Computed values

Formula	Space group	Case	Functional	Density of states within about 0.2 eV of the Fermi level [states/eV per atom]
trigonal TaSnSe₄	P3̄m1	+3% biaxial strain in the (0001) plane, other dimensions held	PBEsol	0.406